| Crystal | Space group | System | Theory | Remark | Result |
|---|---|---|---|---|---|
| Ga2Al2SiO8 | C2/m | -1.6% biaxial strain in the (001) plane | GGA-PBE | - | energy relative to the unstrained structure 5.913 meV atom⁻¹; half-trace of the in-plane stress tensor (compression negative) -5.476 GPa |
| KBaZrNbO6 | No. 216 | - | r²SCAN | - | crystallographic density D_x 5.465 g/cm3; average distance from each atom to its closest neighbor 2.192 Å; cell length a 8.217 Å; average distance from the Zr site to its 6 nearest neighbors 2.108 Å |
| GeSi2O6 | No. 5 | [010], [100] shear strain component = +3% | GGA-PBEsol | - | wavenumber of the lowest-lying optical phonon at the Brillouin zone centre (negative if imaginary) 116.6 cm^-1 |
| Ag3FeP2O8 | No. 12 | - | r²SCAN | - | maximum local spin moment 4.210 μB |
| Ge2SiN4 | No. 9 | [010], [001] shear strain component = +1.12% | HSE06@PBE | - | calculated E_g^dir 4.276 eV |
| Ti2SeTe3 | No. 11 | with the lattice vectors of Mo2SeTe3 | optB88-vdW | - | electronic DOS in a window of about ±0.4 eV centered on the Fermi energy 0.539 states/eV per atom |
| In3P2Sb | No. 156 | - | PBE+D4 | - | wavenumber of the lowest-lying optical phonon at the Brillouin zone centre (negative if imaginary) 32.19 cm^-1 |
| HfSi2GeO8 | Cm | - | SevenNet-0 (machine-learned potential) | - | formation energy from the elements -2.47 eV/atom |
| LiLaHfZrO6 | No. 82 | - | MACE-MPA-0 (machine-learned potential) | - | wavenumber of the lowest-lying optical phonon at the Brillouin zone centre (negative if imaginary) -227.3 cm^-1 |
| Ga2AlInO6 | R3 | -1% biaxial strain in the (0001) plane | GGA-PBE | - | calculated band gap 2.54 eV |
| LiPSe2 | Cm | - | GGA-PBE | doubtful: it includes the strain energy of another functional's geometry | formation energy from the elements -0.48 eV/atom |
| zinc-blende FeN | F-43m | +2.4% biaxial strain in the (001) plane | GGA-PBEsol | without LO-TO splitting | maximum zone-center phonon frequency (no LO-TO splitting) 651 cm^-1 |